At the DFT (r2SCAN) level, an O atom (bonded to 1 In and 2 Ga; 2.54 Å from the defect) at interstitial H (charge -1; as H on metal; nearest metals Ga at 1.6 Å, In at 1.9 Å, Ga at 2.7 Å, Zn at 3.1 Å and Ga at 3.2 Å) in amorphous 2:2:1 indium-gallium-zinc oxide (remark: not checked against measurements; a learned potential made the glass; usually not the lowest form at this charge; without the cell's charged background, about 0.2 eV higher per unit of positive charge; with the core hole its sign may differ) shows an initial-state O 1s core-level binding energy shift relative to the O average in the defect-free film of 0.07 eV and an initial-state ΔBE(O 1s) vs. the same atom without the defect of 0.03 eV. According to rev-vdW-DF2, the reaction MoCl4* → MoCl3* + Cl* on Mo(110) precovered with 5.3 H per nm² (1.12 nm² cell) (remark: the barrier may be too low, as DFT didn't follow the whole path) has a length of the breaking Mo-Cl bond in the transition state of 3.27 Å, a magnitude of the TS imaginary frequency with the slab atoms held fixed of 106 cm^-1, a Q_ads^TS (Bader, net) of -1.69 e and a ZPE correction to the forward barrier of -0.01 eV. According to PBE0-D3(BJ), the gas-phase reaction GeCl3(NEtMe) → GeHCl3 + MeN=CHMe (remark: not checked against measurements) has a single-step barrier height in enthalpy at 298 K of 263.2 kJ/mol and a one-step activation entropy at 298 K and 1 bar of -4 J/(mol K). According to DFT (r2SCAN), SrPdCd2 in Cmcm (r2SCAN structure, axes a < c < b) has a specific Sharvin conductance, (111) plane of 0.510 ×10¹⁵ S/m². According to rev-vdW-DF2, an adatom of O on free-standing monolayer InSe has an equilibrium charge state at midgap of 0.00 e. According to harmonic transition-state theory on rev-vdW-DF2, the reaction Ir(acac)(CO)2* + O* → Ir(acac)(CO)* + CO2* on Ir(111) (acac: acetylacetonate) (remark: this method missed its lab check on barriers; the saddle is only one stage's, and another may be higher; DFT didn't follow the whole path) has a lg(kf/s⁻¹) at 200 °C, site-normalised, unit coverages of -3.9, a lg(kf/s⁻¹) at 300 °C, site-normalised, unit coverages of -1.2, a lg(kf/s⁻¹) at 400 °C, site-normalised, unit coverages of 0.7 and a log₁₀(k_−1/s⁻¹), reverse step, per site with θ = 1 for each reacting adsorbate, T = 300 °C of 2.8. At the LAK level, cubic sodium palladium oxide (NaPd₃O₄) in Pm3̄n, no. 223 (relaxed using the r2SCAN functional) shows a ρ₀ × λ, isotropic constant electron mean free path of 21.8 ×10⁻¹⁶ Ω m². According to hybrid DFT (HSE06), Sb_Cd in wurtzite CdS (remark: a charge may not be stable) has an emission FWHM at 300 K for electron capture in charge state +2 of 0.41 eV.